Computed values

Crystal, System, Functional, Shortest bond from adsorbate N to surface Ag [Å], Largest-magnitude change in Si-N bond length on adsorption (signed) [Å], Largest-magnitude change in C-N bond length on adsorption (signed) [Å]
SiH3(NMe2) adsorbed on bare Ag(111), "coverage 0.87 per nm², intact", r²SCAN+rVV10, 2.57, 0.035, 0.018